Relaxed structures from a DFT study of SiHCl3 adsorbed on Si-terminated TaSi2(10-12) precovered with 3.9 N(CH3)2 per nm²

They can include metastable forms and reference structures, such as a clean host or a free molecule. Learned potentials proposed many of the starting structures, and made any amorphous part.

A slab (C12Cl3H37N6Si61Ta27), relaxed in rev-vdW-DF2 with the first 45 atoms held:
146
Lattice="14.3049 0 0 -4.6427 10.6756 0 0 0 27.5" pbc="T T F"
Si 10.787 1.638 6
Si 6.519 2.264 6.038
Si -0.298 5.197 6
Si 9.74 5.822 6.038
Si 2.923 8.755 6
Si -1.344 9.381 6.038
Si 13.721 0.529 6.488
Si 2.636 4.087 6.488
Si 5.857 7.646 6.488
Ta 8.317 0.564 6.88
Si 4.068 1.101 6.86
Ta 11.538 4.123 6.88
Si 7.289 4.66 6.86
Ta 0.454 7.681 6.88
Si 10.509 8.218 6.86
Ta 0.257 3.004 7.31
Ta 3.478 6.563 7.31
Ta 6.698 10.121 7.31
Ta 1.67 0.107 7.74
Ta 4.891 3.665 7.74
Ta 8.112 7.224 7.74
Si 9.069 3.049 7.759
Si -2.015 6.607 7.759
Si 1.205 10.166 7.759
Si 12.182 1.921 8.132
Si 1.098 5.48 8.132
Si 4.319 9.038 8.132
Si 6.761 2.045 8.581
Si 2.493 2.671 8.62
Si 9.981 5.604 8.581
Si 5.714 6.229 8.62
Si -1.103 9.162 8.581
Si 8.935 9.788 8.62
Si 9.695 0.936 9.069
Si -1.389 4.494 9.069
Si 1.831 8.053 9.069
Si 0.042 1.508 9.442
Si 3.263 5.067 9.442
Si 6.483 8.625 9.442
Ta 4.291 0.971 9.461
Ta 7.512 4.53 9.461
Ta 10.733 8.088 9.461
Ta 10.536 3.411 9.891
Ta -0.548 6.97 9.891
Ta 2.672 10.528 9.891
Ta 11.949 0.526 10.295
Si 5.035 3.439 10.286
Ta 0.861 4.084 10.292
Si 8.274 7.019 10.302
Ta 4.082 7.635 10.286
Si -2.815 10.554 10.298
Si 8.186 2.309 10.7
Si 11.401 5.867 10.718
Si 0.31 9.425 10.72
Si 4.902 10.18 11.128
Si 2.68 2.472 11.23
Si 12.767 3.077 11.185
Si 1.696 6.63 11.187
Si 9.143 9.597 11.214
Si 5.893 6.066 11.296
Si 5.654 1.355 11.719
Si 8.923 4.91 11.734
Si -2.177 8.475 11.739
Ta 0.291 1.411 12.005
Ta 3.52 4.962 11.995
Ta 6.75 8.557 11.968
Si 10.359 1.906 12.191
Si -0.74 5.466 12.2
Si 2.494 9.028 12.193
Ta 6.51 3.805 12.323
Ta 3.292 0.258 12.37
Ta 9.751 7.381 12.362
Si 12.199 0.376 12.909
Ta 7.897 0.864 12.858
Si 1.079 3.9 12.888
Ta 11.164 4.373 12.892
Si 4.303 7.436 12.924
Ta 0.087 7.937 12.879
Si 4.114 2.699 13.168
Si -3.767 9.796 13.172
Si 7.346 6.341 13.279
Si 5.097 9.87 13.512
Si 8.726 3.244 13.553
Si -2.33 6.793 13.582
Si 0.893 10.316 13.588
Si 13.036 2.716 13.831
Si 1.855 6.119 13.832
N 6.671 0.427 14.832
N -1.219 7.57 14.84
N 9.881 3.815 14.868
N 6.917 6.405 14.979
H -2.008 9.55 14.985
H 10.476 1.771 15.114
H 5.684 2.294 15.061
H 6.239 4.424 15.124
H 14.117 0.374 15.244
H 2.254 3.542 15.234
H 9.328 5.841 15.215
H 2.921 9.207 15.177
H -0.462 5.642 15.299
H 7.665 8.352 15.254
N -0.88 2.346 15.51
N 2.289 5.64 15.483
C 6.12 5.393 15.636
H 5.044 5.648 15.613
C -1.636 8.742 15.627
C 6.174 1.53 15.674
C 10.17 2.632 15.721
C 6.996 7.63 15.747
C 2.624 10.099 15.741
C 9.6 4.943 15.777
C -0.788 6.551 15.815
H 6.001 8.114 15.864
C -0.133 1.196 15.972
C 2.575 4.302 15.962
H 0.941 1.423 16.143
H 7.02 1.996 16.208
H -1.686 4.145 16.222
H 3.653 4.14 16.164
H 2.122 7.612 16.169
H -0.768 9.123 16.194
H 3.519 10.524 16.227
H 9.267 2.357 16.298
H -2.428 8.458 16.344
H 5.445 1.154 16.417
H 10.967 2.871 16.432
H 10.507 5.157 16.367
H 0.046 6.943 16.413
H 8.783 4.691 16.479
H -1.622 6.308 16.501
C 2.517 6.646 16.502
H 1.893 9.813 16.522
C -1.024 3.339 16.556
H 6.429 5.273 16.694
H 3.595 6.779 16.733
H 9.61 8.927 16.744
H -0.053 3.787 16.843
H 7.375 7.411 16.764
H 13.745 0.847 16.932
H 2.035 4.114 16.91
H 2.013 6.372 17.45
H 12.851 2.883 17.471
Si 9.611 8.898 18.219
Cl 9.887 6.97 18.861
Cl 7.827 9.597 18.945
Cl -3.17 10.059 18.942

A slab (C12Cl3H37N6Si61Ta27), relaxed in rev-vdW-DF2 with the first 45 atoms held:
146
Lattice="14.3049 0 0 -4.6427 10.6756 0 0 0 27.5" pbc="T T F"
Si 10.787 1.638 6
Si 6.519 2.264 6.038
Si -0.298 5.197 6
Si 9.74 5.822 6.038
Si 2.923 8.755 6
Si -1.344 9.381 6.038
Si 13.721 0.529 6.488
Si 2.636 4.087 6.488
Si 5.857 7.646 6.488
Ta 8.317 0.564 6.88
Si 4.068 1.101 6.86
Ta 11.538 4.123 6.88
Si 7.289 4.66 6.86
Ta 0.454 7.681 6.88
Si 10.509 8.218 6.86
Ta 0.257 3.004 7.31
Ta 3.478 6.563 7.31
Ta 6.698 10.121 7.31
Ta 1.67 0.107 7.74
Ta 4.891 3.665 7.74
Ta 8.112 7.224 7.74
Si 9.069 3.049 7.759
Si -2.015 6.607 7.759
Si 1.205 10.166 7.759
Si 12.182 1.921 8.132
Si 1.098 5.48 8.132
Si 4.319 9.038 8.132
Si 6.761 2.045 8.581
Si 2.493 2.671 8.62
Si 9.981 5.604 8.581
Si 5.714 6.229 8.62
Si -1.103 9.162 8.581
Si 8.935 9.788 8.62
Si 9.695 0.936 9.069
Si -1.389 4.494 9.069
Si 1.831 8.053 9.069
Si 0.042 1.508 9.442
Si 3.263 5.067 9.442
Si 6.483 8.625 9.442
Ta 4.291 0.971 9.461
Ta 7.512 4.53 9.461
Ta 10.733 8.088 9.461
Ta 10.536 3.411 9.891
Ta -0.548 6.97 9.891
Ta 2.672 10.528 9.891
Ta 11.948 0.526 10.294
Si 5.035 3.44 10.287
Ta 0.861 4.085 10.295
Si 8.273 7.019 10.3
Ta 4.081 7.635 10.288
Si -2.815 10.554 10.297
Si 8.186 2.31 10.701
Si 11.402 5.865 10.718
Si 0.31 9.425 10.721
Si 4.901 10.179 11.13
Si 2.681 2.474 11.231
Si 12.768 3.077 11.188
Si 1.694 6.632 11.19
Si 9.141 9.597 11.21
Si 5.892 6.067 11.298
Si 5.655 1.356 11.719
Si 8.927 4.909 11.73
Si -2.174 8.475 11.735
Ta 0.293 1.409 12.001
Ta 3.519 4.964 11.996
Ta 6.751 8.556 11.968
Si 10.355 1.906 12.19
Si -0.738 5.466 12.202
Si 2.492 9.029 12.197
Ta 6.509 3.808 12.324
Ta 3.292 0.26 12.37
Ta 9.752 7.381 12.353
Si 12.193 0.369 12.903
Ta 7.899 0.866 12.859
Si 1.076 3.894 12.896
Ta 11.166 4.369 12.893
Si 4.303 7.435 12.926
Ta 0.084 7.941 12.883
Si 4.116 2.701 13.168
Si -3.766 9.795 13.162
Si 7.358 6.337 13.277
Si 5.094 9.866 13.514
Si 8.722 3.251 13.557
Si -2.334 6.792 13.576
Si 0.89 10.32 13.593
Si 13.012 2.664 13.837
Si 1.847 6.121 13.831
N 6.674 0.434 14.83
N -1.246 7.569 14.849
N 9.888 3.831 14.865
N 6.981 6.435 14.986
H -2.018 9.554 14.978
H 10.454 1.778 15.105
H 5.702 2.311 15.055
H 6.156 4.511 15.149
H 9.361 5.861 15.223
H 7.818 8.356 15.204
H 2.91 9.209 15.18
H 13.963 0.235 15.256
H 2.304 3.566 15.256
H -0.474 5.647 15.306
N -0.902 2.252 15.511
N 2.276 5.665 15.488
C -1.69 8.737 15.632
C 6.191 1.546 15.669
C 10.185 2.651 15.713
C 6.158 5.474 15.684
H 5.108 5.818 15.749
C 7.152 7.662 15.739
C 2.628 10.108 15.741
C 9.621 4.958 15.779
C -0.82 6.548 15.823
C -0.179 1.073 15.949
H 6.18 8.176 15.902
H 0.916 1.246 16.014
C 2.628 4.341 15.965
H 3.718 4.216 16.125
H 7.045 2.009 16.193
H -1.583 4.1 16.229
H 2.032 7.63 16.165
H -0.841 9.104 16.236
H 3.53 10.529 16.214
H 9.294 2.397 16.32
H -2.522 8.464 16.308
H 5.466 1.179 16.421
H 11.015 2.88 16.39
H 10.533 5.154 16.369
H -0.002 6.943 16.441
C -0.944 3.267 16.544
H 8.801 4.71 16.479
H -1.663 6.288 16.492
C 2.479 6.686 16.496
H 1.903 9.835 16.532
H 6.529 5.307 16.716
H 3.553 6.874 16.705
H 7.587 7.446 16.736
H 0.06 3.674 16.776
H 13.768 0.764 16.949
H 2.131 4.145 16.935
H 12.956 2.848 17.487
H 2.007 6.394 17.455
Cl 6.235 10.516 17.682
H 10.903 2.413 19.015
Si 10.286 1.084 19.191
Cl 8.247 1.276 19.156
Cl 10.863 0.299 20.987

A slab (C12Cl3H37N6Si61Ta27), relaxed in rev-vdW-DF2 with the first 45 atoms held:
146
Lattice="14.3049 0 0 -4.6427 10.6756 0 0 0 27.5" pbc="T T F"
Si 10.787 1.638 6
Si 6.519 2.264 6.038
Si -0.298 5.197 6
Si 9.74 5.822 6.038
Si 2.923 8.755 6
Si -1.344 9.381 6.038
Si 13.721 0.529 6.488
Si 2.636 4.087 6.488
Si 5.857 7.646 6.488
Ta 8.317 0.564 6.88
Si 4.068 1.101 6.86
Ta 11.538 4.123 6.88
Si 7.289 4.66 6.86
Ta 0.454 7.681 6.88
Si 10.509 8.218 6.86
Ta 0.257 3.004 7.31
Ta 3.478 6.563 7.31
Ta 6.698 10.121 7.31
Ta 1.67 0.107 7.74
Ta 4.891 3.665 7.74
Ta 8.112 7.224 7.74
Si 9.069 3.049 7.759
Si -2.015 6.607 7.759
Si 1.205 10.166 7.759
Si 12.182 1.921 8.132
Si 1.098 5.48 8.132
Si 4.319 9.038 8.132
Si 6.761 2.045 8.581
Si 2.493 2.671 8.62
Si 9.981 5.604 8.581
Si 5.714 6.229 8.62
Si -1.103 9.162 8.581
Si 8.935 9.788 8.62
Si 9.695 0.936 9.069
Si -1.389 4.494 9.069
Si 1.831 8.053 9.069
Si 0.042 1.508 9.442
Si 3.263 5.067 9.442
Si 6.483 8.625 9.442
Ta 4.291 0.971 9.461
Ta 7.512 4.53 9.461
Ta 10.733 8.088 9.461
Ta 10.536 3.411 9.891
Ta -0.548 6.97 9.891
Ta 2.672 10.528 9.891
Ta 11.948 0.527 10.295
Si 5.035 3.44 10.287
Ta 0.862 4.085 10.294
Si 8.273 7.019 10.299
Ta 4.081 7.635 10.288
Si -2.815 10.555 10.297
Si 8.186 2.31 10.701
Si 11.402 5.866 10.718
Si 0.311 9.425 10.721
Si 4.901 10.18 11.13
Si 2.681 2.474 11.231
Si 12.768 3.077 11.188
Si 1.694 6.632 11.19
Si 9.141 9.598 11.209
Si 5.892 6.067 11.298
Si 5.656 1.356 11.72
Si 8.928 4.909 11.73
Si -2.174 8.476 11.734
Ta 0.293 1.41 12.001
Ta 3.519 4.965 11.996
Ta 6.751 8.557 11.968
Si 10.357 1.906 12.191
Si -0.738 5.467 12.203
Si 2.493 9.03 12.197
Ta 6.511 3.808 12.323
Ta 3.292 0.26 12.37
Ta 9.753 7.381 12.352
Si 12.197 0.373 12.907
Ta 7.899 0.866 12.86
Si 1.079 3.898 12.895
Ta 11.168 4.371 12.893
Si 4.305 7.437 12.927
Ta 0.084 7.942 12.884
Si 4.117 2.701 13.168
Si -3.768 9.795 13.161
Si 7.36 6.336 13.275
Si 5.097 9.869 13.514
Si 8.725 3.251 13.558
Si -2.334 6.794 13.577
Si 0.892 10.321 13.594
Si 13.028 2.683 13.836
Si 1.849 6.126 13.832
N 6.675 0.436 14.832
N -1.247 7.578 14.848
N 9.892 3.832 14.864
N 6.986 6.43 14.984
H -2.02 9.563 14.973
H 10.469 1.781 15.102
H 5.701 2.312 15.057
H 6.15 4.511 15.143
H 9.362 5.861 15.225
H 7.828 8.349 15.203
H 2.916 9.214 15.185
H 14.061 0.289 15.267
H 2.311 3.57 15.255
H -0.472 5.659 15.31
N -0.873 2.287 15.511
N 2.278 5.669 15.489
C -1.693 8.747 15.628
C 6.192 1.548 15.671
C 10.191 2.65 15.711
C 6.161 5.472 15.682
C 7.162 7.655 15.738
C 2.631 10.112 15.743
C 9.624 4.957 15.78
H 5.114 5.823 15.753
C -0.819 6.561 15.825
C -0.096 1.141 15.945
H 6.19 8.17 15.902
H 0.994 1.355 15.98
C 2.631 4.346 15.966
H 3.72 4.223 16.128
H 7.047 2.012 16.192
H -1.61 4.116 16.223
H 2.032 7.635 16.164
H -0.845 9.115 16.233
H 3.532 10.536 16.217
H 9.3 2.389 16.313
H -2.526 8.474 16.304
H 5.468 1.181 16.424
H 11.015 2.882 16.394
H 10.536 5.154 16.37
H -0.001 6.959 16.44
C -0.947 3.303 16.542
H 8.805 4.707 16.481
H -1.66 6.301 16.496
C 2.48 6.691 16.496
H 1.906 9.838 16.534
H 6.535 5.298 16.711
H 3.554 6.88 16.706
H 7.598 7.437 16.734
H 0.043 3.741 16.775
H 2.132 4.148 16.934
H 13.888 0.831 16.957
H 12.962 2.875 17.485
H 2.007 6.399 17.455
Cl 6.322 10.515 17.594
Cl 8.435 1.377 19.142
Si 10.441 0.971 19.212
H 11.194 2.24 19.199
Cl 6.216 10.62 20.929

A slab (C12Cl3H37N6Si61Ta27), relaxed in rev-vdW-DF2 with the first 45 atoms held:
146
Lattice="14.3049 0 0 -4.6427 10.6756 0 0 0 27.5" pbc="T T F"
Si 10.787 1.638 6
Si 6.519 2.264 6.038
Si -0.298 5.197 6
Si 9.74 5.822 6.038
Si 2.923 8.755 6
Si -1.344 9.381 6.038
Si 13.721 0.529 6.488
Si 2.636 4.087 6.488
Si 5.857 7.646 6.488
Ta 8.317 0.564 6.88
Si 4.068 1.101 6.86
Ta 11.538 4.123 6.88
Si 7.289 4.66 6.86
Ta 0.454 7.681 6.88
Si 10.509 8.218 6.86
Ta 0.257 3.004 7.31
Ta 3.478 6.563 7.31
Ta 6.698 10.121 7.31
Ta 1.67 0.107 7.74
Ta 4.891 3.665 7.74
Ta 8.112 7.224 7.74
Si 9.069 3.049 7.759
Si -2.015 6.607 7.759
Si 1.205 10.166 7.759
Si 12.182 1.921 8.132
Si 1.098 5.48 8.132
Si 4.319 9.038 8.132
Si 6.761 2.045 8.581
Si 2.493 2.671 8.62
Si 9.981 5.604 8.581
Si 5.714 6.229 8.62
Si -1.103 9.162 8.581
Si 8.935 9.788 8.62
Si 9.695 0.936 9.069
Si -1.389 4.494 9.069
Si 1.831 8.053 9.069
Si 0.042 1.508 9.442
Si 3.263 5.067 9.442
Si 6.483 8.625 9.442
Ta 4.291 0.971 9.461
Ta 7.512 4.53 9.461
Ta 10.733 8.088 9.461
Ta 10.536 3.411 9.891
Ta -0.548 6.97 9.891
Ta 2.672 10.528 9.891
Ta 11.948 0.525 10.29
Si 5.035 3.44 10.287
Ta 0.861 4.085 10.296
Si 8.274 7.019 10.3
Ta 4.081 7.634 10.287
Si -2.816 10.556 10.299
Si 8.185 2.311 10.7
Si 11.401 5.866 10.717
Si 0.309 9.426 10.722
Si 4.9 10.177 11.129
Si 2.682 2.474 11.232
Si 12.77 3.076 11.188
Si 1.693 6.63 11.188
Si 9.144 9.599 11.212
Si 5.893 6.069 11.3
Si 5.655 1.357 11.722
Si 8.926 4.91 11.732
Si -2.176 8.478 11.737
Ta 0.294 1.409 12.001
Ta 3.52 4.965 11.996
Ta 6.752 8.557 11.966
Si 10.351 1.907 12.187
Si -0.737 5.463 12.2
Si 2.491 9.03 12.197
Ta 6.509 3.809 12.326
Ta 3.293 0.261 12.373
Ta 9.752 7.382 12.352
Si 12.185 0.359 12.89
Ta 7.902 0.865 12.857
Si 1.076 3.888 12.903
Ta 11.164 4.367 12.89
Si 4.3 7.434 12.926
Ta 0.085 7.94 12.883
Si 4.114 2.701 13.172
Si -3.764 9.799 13.17
Si 7.359 6.34 13.284
Si 5.088 9.855 13.513
Si 8.722 3.252 13.562
Si -2.334 6.785 13.569
Si 0.893 10.322 13.598
Si 12.969 2.623 13.827
Si 1.848 6.124 13.827
N 6.686 0.444 14.827
N -1.243 7.548 14.845
N 9.886 3.831 14.871
H 5.738 2.336 15.037
N 6.986 6.466 14.992
H -2.011 9.533 14.984
H 10.438 1.778 15.137
H 13.673 0.113 15.22
H 6.058 4.59 15.152
H 9.377 5.869 15.203
H 7.918 8.344 15.192
H 2.921 9.221 15.194
H 2.348 3.586 15.26
H -0.47 5.625 15.295
N 13.333 2.177 15.495
N 2.277 5.685 15.487
C -1.686 8.71 15.633
C 6.213 1.568 15.657
C 10.18 2.66 15.737
C 6.143 5.537 15.707
C 7.241 7.678 15.748
C 2.632 10.122 15.748
C 9.622 4.97 15.772
H 5.12 5.941 15.828
C -0.829 6.518 15.816
C 13.874 0.913 15.946
C 2.641 4.37 15.976
H 6.303 8.237 15.953
H 0.669 0.956 16.094
H 7.072 2.023 16.181
H -1.466 4.078 16.226
H 3.728 4.265 16.164
H 1.981 7.646 16.155
H -0.834 9.066 16.24
H 3.533 10.546 16.224
H -2.519 8.433 16.308
H 5.485 1.215 16.41
H 9.294 2.423 16.356
H 11.013 2.895 16.407
H 10.532 5.162 16.366
C -0.913 3.184 16.536
H 8.795 4.737 16.468
H -1.682 6.249 16.468
C 2.444 6.713 16.495
H -0.024 6.911 16.452
H 1.903 9.852 16.534
H 6.547 5.324 16.717
H 3.511 6.924 16.717
H 7.706 7.433 16.724
H 0.127 3.484 16.77
H 13.413 0.625 16.911
H 2.945 0.894 16.941
H 2.124 4.17 16.934
H 1.967 6.412 17.449
H 12.943 2.803 17.475
Si 2.9 0.649 18.398
Cl -3.282 10.061 18.863
Cl 0.018 10.466 19.006
Cl 2.643 2.421 19.387

A slab (C12Cl3H37N6Si61Ta27), relaxed in rev-vdW-DF2 with the first 45 atoms held:
146
Lattice="14.3049 0 0 -4.6427 10.6756 0 0 0 27.5" pbc="T T F"
Si 10.787 1.638 6
Si 6.519 2.264 6.038
Si -0.298 5.197 6
Si 9.74 5.822 6.038
Si 2.923 8.755 6
Si -1.344 9.381 6.038
Si 13.721 0.529 6.488
Si 2.636 4.087 6.488
Si 5.857 7.646 6.488
Ta 8.317 0.564 6.88
Si 4.068 1.101 6.86
Ta 11.538 4.123 6.88
Si 7.289 4.66 6.86
Ta 0.454 7.681 6.88
Si 10.509 8.218 6.86
Ta 0.257 3.004 7.31
Ta 3.478 6.563 7.31
Ta 6.698 10.121 7.31
Ta 1.67 0.107 7.74
Ta 4.891 3.665 7.74
Ta 8.112 7.224 7.74
Si 9.069 3.049 7.759
Si -2.015 6.607 7.759
Si 1.205 10.166 7.759
Si 12.182 1.921 8.132
Si 1.098 5.48 8.132
Si 4.319 9.038 8.132
Si 6.761 2.045 8.581
Si 2.493 2.671 8.62
Si 9.981 5.604 8.581
Si 5.714 6.229 8.62
Si -1.103 9.162 8.581
Si 8.935 9.788 8.62
Si 9.695 0.936 9.069
Si -1.389 4.494 9.069
Si 1.831 8.053 9.069
Si 0.042 1.508 9.442
Si 3.263 5.067 9.442
Si 6.483 8.625 9.442
Ta 4.291 0.971 9.461
Ta 7.512 4.53 9.461
Ta 10.733 8.088 9.461
Ta 10.536 3.411 9.891
Ta -0.548 6.97 9.891
Ta 2.672 10.528 9.891
Ta 11.959 0.515 10.276
Si 5.071 3.447 10.334
Ta 0.866 4.075 10.281
Ta 4.09 7.647 10.293
Si -2.806 10.547 10.325
Si 8.29 7.008 10.353
Si 8.175 2.336 10.684
Si 11.39 5.899 10.693
Si 0.319 9.427 10.768
Si 2.68 2.451 11.202
Si 12.795 3.086 11.151
Si 1.692 6.686 11.19
Si 4.893 10.209 11.159
Si 5.898 5.996 11.281
Si 9.12 9.546 11.311
Si 5.678 1.393 11.667
Si 8.866 4.922 11.789
Si -2.193 8.458 11.789
Ta 0.264 1.409 12.029
Ta 3.484 4.968 11.995
Ta 6.674 8.556 12.004
Si 10.379 1.888 12.076
Si -0.626 5.44 12.131
Si 2.51 9.064 12.165
Ta 3.347 0.267 12.387
Ta 6.594 3.782 12.462
Ta 9.803 7.325 12.494
Ta 7.923 0.92 12.805
Ta 11.183 4.423 12.78
Si 12.149 0.414 12.869
Si 1.133 3.774 12.921
Si 4.312 7.488 12.866
Ta 0.094 8.043 12.973
Si 4.102 2.695 13.165
Si 7.347 6.368 13.215
Si -3.648 9.885 13.23
Si 9.036 3.121 13.589
Si 1.635 6.066 13.571
Si -2.075 6.666 13.57
Si 12.911 2.751 13.806
Si 5.199 10.067 13.777
Si 5.519 0.134 14.081
H 7.865 9.24 14.448
N 6.799 5.188 14.539
N 9.937 8.728 14.513
H 4.689 5.511 14.62
H 2.949 8.753 14.86
N 0.848 9.08 14.9
H 8.856 5.169 15.147
C 8.662 9.066 15.175
H 0.572 1.212 15.268
C 5.514 5.2 15.27
H -2.462 8.167 15.29
H 3.157 1.217 15.511
N 5.268 1.207 15.513
N -1.039 2.542 15.505
H 5.873 7.8 15.467
N 5.432 9.837 15.506
H 5.302 4.181 15.631
C 7.851 5.061 15.578
C -3.473 8.388 15.64
C 2.107 8.681 15.556
H -1.101 9.52 15.589
H 9.781 1.22 15.843
H 8.366 8.21 15.804
H 8.765 9.959 15.819
H 7.336 1.37 15.859
H 2.026 7.638 15.909
C -0.19 9.031 15.949
C 0.148 1.892 16.022
H 11.717 3.857 16.046
H 7.786 4.082 16.079
H 5.562 5.874 16.143
C 3.998 1.467 16.174
H 10.446 7.494 16.16
H -0.412 7.982 16.211
C 5.625 8.583 16.193
H 0.935 2.629 16.283
H 7.711 5.855 16.337
C 9.985 0.297 16.408
C 6.383 1.487 16.398
H 3.905 2.537 16.446
H -3.426 9.228 16.36
H 2.31 9.338 16.422
C 12.618 3.401 16.483
H 4.713 8.269 16.744
H 6.329 2.525 16.783
H -1.017 4.219 16.819
H -0.084 1.314 16.938
H 6.446 8.651 16.935
H 0.159 9.554 16.857
H 10.939 0.437 16.955
H 3.89 0.886 17.115
Cl 2.559 5.072 17.1
H 9.18 0.159 17.158
H 6.399 0.821 17.289
H 12.322 2.818 17.376
Cl 0.114 6.452 18.901
Si 1.728 5.196 18.962
Cl 1.126 3.337 19.565
H 2.721 5.725 19.916
